Simulation summary

r2SCAN+rVV10 with independent particles and G0W0's gap gives In$_{2}$Te$_{3}$ (indium(III) telluride) (Cc, #9) (gap: G0W0, wavelength: 589, thickness: 500) a spread of the onset of absorption between polarisations of 0.47 eV, an absorption coefficient at 589 nm of 5.34 per μm, a limiting solar efficiency of a film 500 nm thick of 27.4 % and an electronic permittivity by independent particles of 8.77. r2SCAN+rVV10 with independent particles and HSE06's gap gives Al$_{2}$MgSe$_{4}$ (P$\bar{3}$m1, #164) (gap: HSE06, wavelength: 589, thickness: 500) a spread of the onset of absorption between polarisations of 0.23 eV, an absorption coefficient at 589 nm of 0.12 per μm, a limiting solar efficiency of a film 500 nm thick of 8.2 % and an electronic permittivity by independent particles of 5.52. r2SCAN with independent particles and HSE06's gap gives Cs$_{2}$Se$_{2}$O$_{7}$ (P1, #1) (gap: HSE06, wavelength: 589, thickness: 500) a spread of the onset of absorption between polarisations of 0.46 eV, an absorption coefficient at 589 nm of 0.00 per μm, a limiting solar efficiency of a film 500 nm thick of 0.0 %, an electronic permittivity by independent particles of 2.60 and a Abbe number of 48.8. r2SCAN with independent particles and HSE06's gap gives MgSiF$_{6}$ (magnesium hexafluorosilicate) (R$\bar{3}$, #148) (gap: HSE06, wavelength: 157, thickness: 500) a spread of the onset of absorption between polarisations of 0.01 eV, an absorption coefficient at 157 nm of 0.00 per μm, a limiting solar efficiency of a film 500 nm thick of 0.0 %, an electronic permittivity by independent particles of 1.85 and a Abbe number of 156.2. r2SCAN with independent particles and G0W0's gap predicts that Zn$_{2}$TeSe (P$\bar{4}$m2, #115) (gap: G0W0, wavelength: 480, thickness: 500) has a spread of the onset of absorption between polarisations of 0.09 eV, an absorption coefficient at 480 nm of 3.32 per μm, a limiting solar efficiency of a film 500 nm thick of 15.1 % and an electronic permittivity by independent particles of 6.53.